Compound, Space group, Method, Remark, Result, experiment
TiScO3, "R-3, No. 148", the spin-polarised Bethe-Salpeter equation (on G0W0's levels from HSE06), -, lowest crystal-field (d-d) exciton energy calculated with the BSE 0.34 eV, -
K5NaNi5P8O28, "P1, No. 1", r2SCAN+U, the magnetic order is undecided, magnetic moment 0.04 μB per atom, -
Cu6GdNaO8, "Pm-3, No. 200", r2SCAN+U, -, E_form -1.35 eV atom⁻¹, -
hexagonal gallium(III) sulfide, -, DD-RSH-CAM with spin-orbit coupling, -, computed energy by which the lowest direct gap exceeds the band gap with the DD-RSH-CAM functional 0.00 eV, -
Bi4Pt4Ba3, "Imm2, No. 44", r2SCAN+rVV10, -, magnetic moment 0.00 μB per atom, -
Nd4OS4Cl2, Cmc21, r2SCAN+rVV10, -, shear modulus 28 GPa; Young modulus 76 GPa, -
MgHg2CdTe4, I-42m, HSE, -, magnetic moment 0.00 μB per atom, -
Tl2GeS3, P-1, HSE, -, computed energy band gap 2.19 eV, band gap 2.3 eV
LuGeO3Cl, "C2/m, No. 12", HSE, -, E_form -2.43 eV atom⁻¹, -
Al4PdSr, "Pmma, No. 51", r²SCAN, -, atomic volume 20.1 A^3/atom, -
Ca3SbN, "P6_3/mmc, No. 194", r2SCAN+rVV10, -, compression modulus 55 GPa, -
FeMnLiO4, "Imma, No. 74", r²SCAN, -, atomic volume 10.0 A^3/atom, -